First-principles data

Within DFT (r2SCAN), AuCu2Al intermetallic [P4/mmm, #123] is found to have a second-order elastic constant C13 of 132.6 GPa, a second-order elastic constant C33 of 185.6 GPa, a second-order elastic constant C44 of 75.76 GPa, a ν_VRH of 0.355, a speed of sound (longitudinal, polycrystalline) of 4.536 km s⁻¹ and a S-wave velocity of the polycrystalline material of 2.149 km s⁻¹.
Within BEEF-vdW, PdTl2F6 [P-3m1] is found to have a second-order elastic constant C13 of 9.83 GPa, a second-order elastic constant C33 of 21.70 GPa, a second-order elastic constant C44 of 3.80 GPa, a ν_VRH of 0.356, a speed of sound (longitudinal, polycrystalline) of 1.969 km s⁻¹ and a S-wave velocity of the polycrystalline material of 0.930 km s⁻¹.
LaTlS2 (lanthanum thallium sulfide) [R-3m, #166] was studied in DFT (PBEsol), where its second-order elastic constant C13 equals 32.49 GPa, its second-order elastic constant C33 equals 63.55 GPa, its second-order elastic constant C44 equals 25.56 GPa, its ν_VRH equals 0.286, its speed of sound (longitudinal, polycrystalline) equals 3.555 km s⁻¹ and its S-wave velocity of the polycrystalline material equals 1.946 km s⁻¹.
Within DFT (r2SCAN), Pt4Mn3Fe intermetallic [I4/mmm, #139] (on the lattice of Ni4Mn3Fe) (remark: doubtful: it relaxed to a cell whose proportions differ from the given one's by over 8%) is found to have a second-order elastic constant C13 of 421.4 GPa, a second-order elastic constant C33 of 467.1 GPa, a second-order elastic constant C44 of 203.8 GPa, a largest on-site spin moment of 3.885 μ_B, a ν_VRH of 0.400 and a speed of sound (longitudinal, polycrystalline) of 5.580 km s⁻¹.
Within DFT (r2SCAN), Zr2CoNiPb2 intermetallic [P-4m2, #115] is found to have a second-order elastic constant C13 of 66.95 GPa, a second-order elastic constant C33 of 215.9 GPa, a second-order elastic constant C44 of 53.29 GPa, a largest on-site spin moment of 1.217 μ_B, a ν_VRH of 0.279 and a speed of sound (longitudinal, polycrystalline) of 4.470 km s⁻¹.
Within DFT (PBEsol), VGe2 (vanadium germanide) [I4/mmm, #139] is found to have a second-order elastic constant C13 of 78.37 GPa, a second-order elastic constant C33 of 292.6 GPa, a second-order elastic constant C44 of 152.2 GPa, a ν_VRH of 0.192, a speed of sound (longitudinal, polycrystalline) of 6.274 km s⁻¹ and a S-wave velocity of the polycrystalline material of 3.872 km s⁻¹.
Within DFT (PBEsol), RuPt6Ni intermetallic [P4/mmm, #123] is found to have a second-order elastic constant C13 of 232.9 GPa, a second-order elastic constant C33 of 387.8 GPa, a second-order elastic constant C44 of 128.0 GPa, a largest on-site spin moment of 0.463 μ_B, a ν_VRH of 0.338 and a speed of sound (longitudinal, polycrystalline) of 4.685 km s⁻¹.
Within N12, CdZn3S3Te [R3m, #160] is found to have a second-order elastic constant C13 of 38.12 GPa, a second-order elastic constant C33 of 111.7 GPa, a second-order elastic constant C44 of 23.51 GPa, a ν_VRH of 0.313, a speed of sound (longitudinal, polycrystalline) of 4.551 km s⁻¹ and a S-wave velocity of the polycrystalline material of 2.373 km s⁻¹.